CrGa4(111) surface in Im-3m, no spin | r2SCAN | work function: 4.35 eV
NiPSc(210) surface in Pnma, no spin | r2SCAN | work function: 3.77 eV
C2ErW(001) surface in Pnma | r2SCAN | work function: 4.57 eV
NbPRu(112) surface in Pnma | r2SCAN | work function: 4.43 eV